Calculated properties

TiBa3S5 [I4/mcm] / HSE06 hybrid DFT / computed band gap: 2.25 eV
CdHgTe2 [R3m] / r²SCAN+rVV10 (remark: without spin-orbit coupling) / computed band gap: 0.17 eV
MoRbSbO6 [Ima2] / G0W0 with spin-orbit coupling / computed band gap: 4.44 eV
RuY6O12 [R-3] / HSE06 hybrid DFT / computed band gap: 1.08 eV